Computed values

PbRhHfLi (F-43m); rMS-RPBEl (remark: doubtful); average electron effective mass 2.25 mₑ
Sc5BN6 (P2/m); HSE06 hybrid DFT; calculated energy band gap 1.17 eV
Ru2Ge3 (P-4c2), -1.5% biaxial strain in the (001) plane; PET-OMat-S (machine-learned potential) (remark: without LO-TO splitting); top zone-centre optical mode 323 cm⁻¹
BaIr (R-3m), at 4 GPa; r2SCAN meta-GGA; a-axis length 4.428 Å; c-axis lattice parameter 19.34 Å; D_calc 9.999 g/cm³; average nearest-neighbor distance 2.871 Å; min. Ir–1NN distance 2.556 Å; first-shell Ir bond distance (max.) 2.556 Å
LaZn2Al2 (I4/mmm); MS-PBEl; calculated energy band gap 0.00 eV
PtCo (P4/nmm), on the lattice of RuPt; r2SCAN meta-GGA (remark: without LO-TO splitting); top zone-centre optical mode 204 cm⁻¹
Mg2STe (P3m1), -3% uniaxial strain along [0001]; HSE06 hybrid DFT (remark: without LO-TO splitting); top zone-centre optical mode 378 cm⁻¹
ScYAl2N4 (P2/m); PET-OMAD-S (machine-learned potential) (remark: without LO-TO splitting); top zone-centre optical mode 678 cm⁻¹